alpha-cristobalite SiO₂ (101) surface carrying 4.9 × 10¹⁴ single silanols/cm², band of the C-C stretch of CH bonded to two C and Hf (the lower in wavenumber of 2 such; one mode per cell) at the reacting site after the step O-Hf(C5H5)(NMe2)2* → O-HfH(C5H5)(NMe2)* + MeN=CH2 (earlier: HfCp(NMe2)3 binds at O-H and loses NMe2 as HNMe2), 1.6 nm² per periodic cell by r2SCAN+rVV10 (remark: such values missed their lab check in r2SCAN+rVV10; the product may have lower forms) → harmonic frequency ω 1149 cm^-1, harmonic frequency of the deuterated isotopologue (D replacing H) 1089 cm^-1